Computed values

Task: estimate the GGA-PBEsol result for the band of the O-H stretch of weakly hydrogen-bonded OH bonded to Si (the lower in wavenumber of 2 such; one mode per cell) at the reacting site before the step O-Hf(C5H5)2Cl* + H2O → O-Hf(C5H5)2(OH)* + HCl (earlier: HfCp2Cl2 binds at O-H and loses Cl as HCl) on α-cristobalite SiO2(101) with 4.9 single silanols per nm² (1.6 nm² cell) (remark: not checked against measurements).
Answer: infrared intensity (per cell, field normal to the surface) 140 km/mol